Calculated properties

Task: estimate the r2SCAN result for a-SiMgTiOxNy (Si:Mg:Ti = 60:34:6, O:N = 72:28) (remark: a learned potential made the glass).
Answer: energy of formation (E_form) -2.37 eV atom⁻¹

Q: What does r2SCAN give for a-Si0.6La0.3Al0.1O1.8 (remark: a learned potential made the glass)?
A: The energy of formation (E_form) is -3.194 eV atom⁻¹.

Task: estimate the r2SCAN result for a-Si0.73La0.2Ta0.07O1.935 (remark: a learned potential made the glass).
Answer: energy of formation (E_form) -3.075 eV atom⁻¹

Task: estimate the r2SCAN result for amorphous Si62Ta38 oxynitride with 40% N (remark: a learned potential made the glass).
Answer: energy of formation (E_form) -2.065 eV atom⁻¹

Q: What does r²SCAN+D3 give for amorphous Ge18Si6Te57Se19 (remark: a learned potential made the glass)?
A: The energy of formation (E_form) is -0.0210 eV atom⁻¹.

Q: What does r2SCAN give for a-TaSiLaOxNy (Ta:Si:La = 45:35:20, O:N = 60:40) (remark: a learned potential made the glass)?
A: The energy of formation (E_form) is -2.28 eV atom⁻¹.

Task: estimate the r²SCAN+D3 result for a-Ge0.115Si0.13As0.24Se0.515 (remark: a learned potential made the glass).
Answer: energy of formation (E_form) -0.175 eV atom⁻¹

Q: What does r²SCAN+D3 give for a-Ga0.15Ge0.21S0.64 (remark: a learned potential made the glass)?
A: The energy of formation (E_form) is -0.423 eV atom⁻¹.